Computed values

| Crystal | Space group | System | Method | Remark | net magnetization [μB per atom] |
|---|---|---|---|---|---|
| Rh2NpGe2 | I4/mmm | (110)-plane biaxial strain: +0.5% | DFT (r2SCAN) | - | 0.9 |
| LiP2VS6 | P2/c | - | DFT-LDA | not the ground state | 0.2 |
| Mo2VSn2S10 | P-3m1 | - | DFT-LDA | - | 0.1 |
| Ca2CoAu3 | C2/m | - | PBEsol+SOC | - | 0.0 |
| Al2Mn3B2 | Cmmm | FM spin arrangement | vdW-DF-cx | - | 0.2 |
| Pd10VNb | C2/m | - | DFT (r2SCAN) | - | 0.2 |
| Mg6FeGe2 | P-62m | (11-20)-plane biaxial strain: -3% | DFT (PBEsol) | - | 0.2 |
| C15 Al2U | - | +3% axial strain in the [001] direction | DFT (PBEsol) | - | 0.8 |
| TiY3O | Pm-3m | - | DFT (PBEsol) | - | 0.1 |
| Mn3CrHf2 | R-3m | (10-10)-plane biaxial strain: -1.2% | DFT (PBEsol) | - | 0.3 |
| TiZnSn | P63/mmc | - | HSE12s | - | 0.5 |
| Co5Mn2 | R-3m | - | DFT (r2SCAN) | - | 2.3 |
| C8H28F6N2O4V2 | P-1 | at p = 1 GPa | DFT-LDA | - | 0.0 |
| CoIr7 | I4/mmm | - | DFT-LDA | - | 0.0 |
| GaCrCu2O4 | P-3m1 | magnetic ordering: UUD | N12 | - | 0.1 |
| CuPdPtCo | P4mm | 120° spiral magnetic order | AM05 | - | 0.0 |